perovskite BaTiO$_3$ with 1 Ga and 1 Nb both substituting for Ti per 8 formula units (most favorable arrangement found, cell and ions relaxed, space group Cm (No. 8), referred to pseudo-cubic axes a ≤ b ≤ c) was studied in LDA (remark: the same calculation in PBEsol on the r2SCAN+rVV10 structure missed its lab check), where its ε$_∞$,aa equals 6.03, its electronic dielectric constant ε$_∞$ along b equals 6.03 and its optical-frequency dielectric constant for E ∥ c equals 5.98.